{"formula": "t-AlF₃", "case": "Al self-interstitial", "xc": "DD-RSH-CAM", "transition level above valence band (+3/+2) [eV]": 8.75, "transition level below conduction band (+3/+2) [eV]": 6.54, "transition level above valence band (+2/+1) [eV]": 8.79, "transition level below conduction band (+2/+1) [eV]": 6.50, "transition level above valence band (+1/0) [eV]": 11.70, "transition level below conduction band (+1/0) [eV]": 3.59}
{"formula": "Ag2SnSeS2", "sg": "Cmc21", "case": "Ag vacancy", "xc": "hybrid DFT (HSE06)", "transition level above valence band (0/-1) [eV]": 0.07, "transition level below conduction band (0/-1) [eV]": 0.97}